With r2SCAN+rVV10, we obtain for the etch step (*N)2(*NH)GaBr → the surface without it + GaBr(g) (GaBr leaving; once the site has reacted with 1 HBr) on bare GaN(10-10) (0.99 nm² cell) (remark: it's only for a move to another site; the saddle covers only part of the step; the saddle may be that of another motion) a Ga-N distance at the transition state (a bond that the reaction breaks, shortest of 3) of 2.39 Å and a Ga-N distance at the transition state (a bond that the reaction breaks, longest of 3) of 5.41 Å.
Calculations on AlH₂I on Al/Cu-terminated θ-CuAl₂(101) with optB88-vdW//rev-vdW-DF2 (remark: the same calculation in rev-vdW-DF2 missed its lab check on binding energies) yield a harmonic free energy of adsorption at 10 Pa (200 °C) of -0.25 eV, a harmonic free energy of adsorption at 10 Pa (300 °C) of 0.01 eV and a harmonic free energy of adsorption at 10 Pa (400 °C) of 0.28 eV.
With rev-vdW-DF2, we obtain for SiBr₂CH₃ on Si-terminated hexagonal MoSi₂(101̄1) (remark: some starts fell apart, so it may be short-lived) a net Bader charge on the adsorbate of -0.03 e, a work function change on adsorption (one adsorbate per 1.07 nm²) of -0.08 eV and a highest harmonic wavenumber of the adsorbate of 3033 cm-1.
Calculations on the As primary knock-on atom (PKA) in GaInAs₂ (CuAu-ordered zinc blende, struck atom bonded to 2 Ga and 2 In, 144-atom supercell at 0 K, kick along [1 -0.03 0.14], 47° off the nearest bond, aimed 1.8 Å wide of the Ga atom 4.5 Å ahead) with r2SCAN molecular dynamics yield a greatest kinetic energy of any other atom (after a recoil of 6.91 eV) of 1.0 eV, a greatest kinetic energy of any other atom (after a recoil of 8.29 eV) of 1.1 eV, a greatest kinetic energy of any other atom (after a recoil of 9.95 eV) of 1.2 eV, a greatest kinetic energy of any other atom (after a recoil of 10.9 eV) of 1.2 eV and a greatest kinetic energy of any other atom (after a recoil of 11.9 eV) of 1.3 eV.